Calculated properties

With LDA (VWN), we obtain for HfScZnAl3 [R3m] (remark: doubtful: it includes the strain energy of another functional's geometry) an energy of mixing from Sc2ZnAl3 and Hf2ZnAl3 in the R-3m structure of 19.80 meV/atom.